Calculated properties

post-reactive complex for GeCl4 + Al(CH3)3 → GeCl3CH3 + Al(CH3)2Cl (ligand exchange, gas phase), S = 0 by r2SCAN-D4//ωB97X-D3(BJ) (remark: not checked against measurements) → relative enthalpy at 298 K (vs. separated reactants) -159.0 kJ mol⁻¹
the product complex of the gas-phase protolysis InCl3 + HI → InCl2I + HCl, singlet by r2SCAN-D4//ωB97X-D3(BJ) (remark: not checked against measurements) → relative enthalpy at 298 K (vs. separated reactants) -61.2 kJ mol⁻¹
prereaction complex for the insertion MoO2Cl2(g) + SiCl2(g) → MoO2(SiCl3)Cl(g), S = 0 by ωB97M-V//ωB97X-D3(BJ) (remark: not checked against measurements) → relative enthalpy at 298 K (vs. separated reactants) -35.0 kJ mol⁻¹
reactant complex of the gas-phase oxidative addition Ru(Me-amd)2(CO) + NH3 → RuH(Me-amd)2(NH2)(CO), singlet; Me-amd: N,N'-dimethylacetamidinate by PBE0-D3(BJ)//ωB97X-D3(BJ) (remark: not checked against measurements) → relative enthalpy at 298 K (vs. separated reactants) -97.5 kJ mol⁻¹
reactant complex of the gas-phase ligand exchange Ti(N(CH3)2)4 + Al(CH3)3 → Ti(N(CH3)2)3(CH3) + Al(N(CH3)2)(CH3)2, S = 0 by ωB97M-V//ωB97X-D3(BJ) (remark: not checked against measurements) → relative enthalpy at 298 K (vs. separated reactants) -101.0 kJ mol⁻¹
the product complex of the gas-phase abstraction MoCl5 + SiH3 → MoCl4 + SiH3Cl, triplet by r2SCAN-D4//ωB97X-D3(BJ) (remark: not checked against measurements) → relative enthalpy at 298 K (vs. separated reactants) -255.3 kJ mol⁻¹
post-reactive complex for NbBr5 + AlI3 → NbBr4I + AlBrI2 (ligand exchange, gas phase), S = 0 by PW6B95-D3(BJ)//ωB97X-D3(BJ) (remark: not checked against measurements) → relative enthalpy at 298 K (vs. separated reactants) -103.4 kJ mol⁻¹
entrance-channel complex of the gas-phase MoOCl4 + Si(CH3)(OSiH3)3 → MoO(CH3)Cl3 + SiCl(OSiH3)3 reaction, singlet; second reactant: a molecular model of a methyl; surface modeled: a low-k organosilicate by PBE0-D3(BJ)//ωB97X-D3(BJ) (remark: not checked against measurements) → relative enthalpy at 298 K (vs. separated reactants) -36.0 kJ mol⁻¹